Calculated properties

F-substituted H/4H-SiC(000-1) (one H atop each outermost C, 12.2 H per nm² replaced), reaction H(surface) + HF(g) → F(surface) + H2(g), cell area 0.98 nm² / rev-vdW-DF2//r²SCAN+rVV10 (remark: r2SCAN+rVV10 missed its lab check on metals; a rebuilt layer, which a real surface needn't reach; on the hexagonally stacked one of this polytype's two terraces) / cumulative average reaction energy up to this coverage, starting from zero: -0.12 eV / mean energy change of the reaction on going from 9.2 nm⁻² to this coverage: -1.12 eV
Rh(111) + 8.0 Br/nm² (adsorbed on the bare surface), reaction Br(g) → Br(surface), cell area 0.75 nm² / rev-vdW-DF2//r²SCAN+rVV10 (remark: r2SCAN+rVV10 missed its lab check; r2SCAN+rVV10's magnetism here may be an artefact) / cumulative average reaction energy up to this coverage, starting from zero: -2.86 eV
Ag(100) + 3.0 F/nm² (adsorbed on the bare surface), reaction F(g) → F(surface), cell area 1.33 nm² / r²SCAN+rVV10 (remark: this method missed its lab check) / cumulative average reaction energy up to this coverage, starting from zero: -3.91 eV
S-covered Si(100) at 6.8 S atoms/nm², starting from the clean p(2×2) buckled-dimer surface, reaction 1/2 S2(g) → S(surface), cell area 1.18 nm² / r²SCAN+rVV10 (remark: this method missed its lab check on metals; a rebuilt layer, which a real surface needn't reach) / cumulative average reaction energy up to this coverage, starting from zero: -2.50 eV / mean energy change of the reaction on going from 3.4 nm⁻² to this coverage: -2.54 eV
initially bare Nb(110), after adsorbing 9.8 O per nm², reaction H2O(g) → O(surface) + H2(g), 0.92 nm² cell / r²SCAN+rVV10 (remark: this method missed its lab check) / cumulative average reaction energy up to this coverage, starting from zero: -2.50 eV